Computed values

Formula; Space group; System; Method; Reciprocal of the direction-averaged inverse hole effective mass [m₀]
ordered SnSe0.25S0.75; Pm; 2D slab, 2 ML; rev-vdW-DF2; 0.243